Calculated properties

* SnScCuS3 (Pnma, No. 62): r²SCAN shortest Cu–S distance 2.26 Å, shortest Sc–S distance 2.54 Å, shortest Sn–S distance 2.87 Å
* Ni4GaGe3 (Cm): r²SCAN shortest Ni–Ge distance 2.37 Å, shortest Ni–Ga distance 2.40 Å
* GaPd9Ta2 (P4/mmm, No. 123): r²SCAN shortest Ta–Pd distance 2.70 Å, first-neighbor distance r(Pd–Pd) 2.75 Å, shortest Pd–Ga distance 2.77 Å
* C34H28O2 (P-1, No. 2): r²SCAN+rVV10 shortest C–H distance 1.08 Å, shortest C–O distance 1.22 Å, first-neighbor distance r(C–C) 1.38 Å
* AlAg2MgLa (I-4m2, No. 119): r²SCAN shortest Ag–Al distance 2.70 Å, shortest Mg–Ag distance 2.70 Å, shortest La–Ag distance 3.38 Å
* C8H10CuN6S2 (P-1): r²SCAN+rVV10 shortest N–H distance 1.01 Å, shortest C–H distance 1.08 Å, shortest C–N distance 1.17 Å, first-neighbor distance r(N–N) 1.37 Å, shortest C–S distance 1.61 Å, shortest Cu–N distance 1.93 Å
* BeZnSe2 (Pmc2_1, No. 26): r²SCAN shortest Be–Se distance 2.23 Å, shortest Zn–Se distance 2.43 Å
* In3Ag4MgBa2 (P-4m2, No. 115): r²SCAN shortest Ag–In distance 2.81 Å, shortest Mg–Ag distance 2.83 Å, shortest Ba–Ag distance 3.67 Å
* NdCuSb2 (P4/nmm): r²SCAN shortest Cu–Sb distance 2.65 Å, first-neighbor distance r(Sb–Sb) 3.05 Å, shortest Nd–Sb distance 3.24 Å
* AgPdCa2 (Fm-3m, No. 225): r²SCAN shortest Ca–Ag distance 3.11 Å, shortest Ca–Pd distance 3.11 Å
* CuBi5S8 (F-43m, No. 216): r²SCAN+rVV10 shortest Cu–S distance 2.39 Å, shortest Bi–S distance 2.65 Å
* Al9Au4Y11 (Cmmm, No. 65): r²SCAN shortest Y–Au distance 2.89 Å, first-neighbor distance r(Al–Al) 2.90 Å, shortest Au–Al distance 2.96 Å, shortest Y–Al distance 3.12 Å
* ternary skutterudite Co2Ge3Te3: r²SCAN shortest Co–Ge distance 2.33 Å, shortest Co–Te distance 2.51 Å
* TaCo3 (R-3m): r²SCAN first-neighbor distance r(Co–Co) 2.43 Å, shortest Ta–Co distance 2.55 Å
* AcTlTe2 (R-3m, No. 166): r²SCAN+rVV10 shortest Ac–Te distance 3.33 Å, shortest Tl–Te distance 3.50 Å
* C24H18Cl2N4O2 (P-1, No. 2): r²SCAN+rVV10 shortest H–O distance 0.98 Å, shortest H–N distance 1.07 Å, shortest C–H distance 1.08 Å, shortest C–N distance 1.30 Å, first-neighbor distance r(C–C) 1.37 Å, shortest H–Cl distance 2.08 Å